* HfTaO4 (space group P-421m): PBEsol+SOC density of states within about 0.4 eV of the Fermi level 0.487 states/eV per atom
* SrCuGa (space group P63/mmc): PET-OMAD-S (machine-learned potential) bulk modulus 42 GPa